Computed values

DFT (PBEsol) run on diamond-cubic Ge in Fd-3m, C on Ge's site, neutral finished: interatomic separation r(C-Ge) for the 4 Ge atoms closest to C = 2.12 angstrom